- Ba3CrO6 (space group Cmc21): r2SCAN meta-GGA isochoric specific heat at 298 K 0.362 J/(g K)
- RbSmS2 (space group No. 166): r2SCAN+rVV10 isochoric specific heat at 298 K 0.315 J/(g K)
- Ba2OSe (space group No. 62): r2SCAN+rVV10 isochoric specific heat at 298 K 0.256 J/(g K)
- GaAlO3 (space group R32): r2SCAN meta-GGA isochoric specific heat at 298 K 0.591 J/(g K)